crystal & symmetry & system & method & result \\
\hline
Si & - & germanium–carbon defect pair (Ge$_{Si}$–C$_{i}$), charge 0, Cs symmetry & HSE06 at r2SCAN's lattice & minimum C-Si bond distance at the defect in the 64-site cell with one k-point 1.729 Å \\
alpha-Al$_2$O$_3$ & R$\bar{3}$c, #167 & carbon–silicon defect pair (C$_{O}$–Si$_{Al}$), charge -3, C1 symmetry & RPBE at r2SCAN's lattice & length of the defect's C-Si bond 1.708 Å \\